First-principles data

LDA run on V5S4 (I4/m) finished: magnetization M = 0.0 Bohr magnetons per atom
r2SCAN run on hexagonal Sc3GeN2 (P63/mmc, #194) finished: magnetization M = 0.0 Bohr magnetons per atom
r2SCAN run on rhombohedral Ba2BiIrO6 (R-3, #148) (remark: the magnetic order is undecided) finished: magnetization M = 0.2 Bohr magnetons per atom
r2SCAN+rVV10 run on tetragonal PmAgBi2 (P4/nmm, #129) (remark: 4f moments left out) finished: magnetization M = 0.0 Bohr magnetons per atom
r2SCAN run on cubic Laves phase ScIr2 finished: magnetization M = 0.0 Bohr magnetons per atom
r2SCAN run on hexagonal LiCu2Sn (P63/mmc, #194) finished: magnetization M = 0.0 Bohr magnetons per atom
PBEsol run on tetragonal Zr3Zn (I4/mmm, #139) finished: magnetization M = 0.0 Bohr magnetons per atom
HSE06 run on sinhalite (MgAlBO4) finished: magnetization M = 0.0 Bohr magnetons per atom
HSE06 run on Mg3Te2Se (Cmc21) finished: magnetization M = 0.0 Bohr magnetons per atom
HSE06 run on tetragonal AgCuCdSiTe4 (I-4, #82) finished: magnetization M = 0.0 Bohr magnetons per atom
HSE06 run on tetragonal BaPr2ZnO5 (I4/mcm, #140) (remark: 4f moments left out) finished: magnetization M = 0.0 Bohr magnetons per atom
r2SCAN+D4 run on monoclinic Sb2S (P21/m, #11) finished: magnetization M = 0.0 Bohr magnetons per atom
HSE06 run on orthorhombic SrCdSiSe4 (Ama2, #40) finished: magnetization M = 0.0 Bohr magnetons per atom
PBEsol run on orthorhombic LaSi (Cmcm, #63) finished: magnetization M = 0.0 Bohr magnetons per atom
HSEsol run on triclinic ordered CsSmGe0.875Si0.125Se4 (P1, #1) (remark: 4f moments left out) finished: magnetization M = 0.0 Bohr magnetons per atom
r2SCAN+U run on orthorhombic CaCo2O4 (Pmmn, #59) finished: magnetization M = 0.0 Bohr magnetons per atom
HSE06 run on tetragonal Ga2GeSe (I-42d, #122) finished: magnetization M = 0.0 Bohr magnetons per atom
r2SCAN run on Sc3Ni7Si4 (C2/m) finished: magnetization M = 0.0 Bohr magnetons per atom
HSE06 run on rhombohedral La2MgNiO6 (R-3, #148) finished: magnetization M = 0.0 Bohr magnetons per atom
r2SCAN run on NdPd3S4 (Pm-3n) (remark: 4f moments left out) finished: magnetization M = 0.0 Bohr magnetons per atom
r2SCAN+rVV10 run on rhombohedral La2C (R-3m, #166) finished: magnetization M = 0.0 Bohr magnetons per atom
r2SCAN+rVV10 run on Ba4Pd3Cu (Pmm2) finished: magnetization M = 0.0 Bohr magnetons per atom
r2SCAN run on orthorhombic CeIrGa (Pnma, #62) (remark: the magnetic order is undecided) finished: magnetization M = 0.1 Bohr magnetons per atom
r2SCAN run on tetragonal Sc4Sn2N (I4/mmm, #139) (remark: the magnetic order is undecided) finished: magnetization M = 0.1 Bohr magnetons per atom